Simulation summary

| compound | space group | functional | remark | ΔHf [eV atom⁻¹] |
|---|---|---|---|---|
| titanium tin sulfide TiSn2S6 | P-31m | PET-OMat-S (machine-learned potential) | doubtful: it includes the strain energy of another functional's geometry | -0.61 |
| platinum sulfide Pt5S4 | P2_1/c | DFT-PBEsol | - | -0.39 |
| Mo-Pd-Rh compound MoPdRh7 | Imm2 | MACE-MPA-0 (machine-learned potential) | - | -0.09 |
| Ge2Si | C2 | DFT-PBEsol | - | 0.13 |
| Ca5Mg4Al | P4/mmm | DFT (LDA) | doubtful: it includes the strain energy of another functional's geometry | -0.11 |
| V2AlN | R-3m | DFT-PBEsol | - | -0.83 |
| Cs2PdTeO6 | P-3m1 | hybrid DFT (HSE06) | - | -1.13 |
| Ca-Mg-Y compound Ca2Mg5Y | I4/mmm | DFT (LDA) | doubtful: it includes the strain energy of another functional's geometry | -0.09 |
| TaMoS2Se2 | Pmc21 | HSE06+D3(BJ) | doubtful: it includes the strain energy of another functional's geometry | -0.97 |
| hafnium cobalt tin antimonide Hf4Co2SnSb | P-1 | mBEEF | doubtful: it includes the strain energy of another functional's geometry | -0.45 |
| LaCeCoNiN | Imma | DFT (r2SCAN) | doubtful | -0.57 |
| ZrTiSn2Te8 | Cm | mBEEF | doubtful: it includes the strain energy of another functional's geometry | -0.51 |